{"compound": "trigonal Zn₂Ag₂LaBa", "space_group": "P3̄m1", "method": "DFT-r2SCAN", "out-of-plane (c-axis) ρλ product [10⁻¹⁶ Ω m²]": 41.95}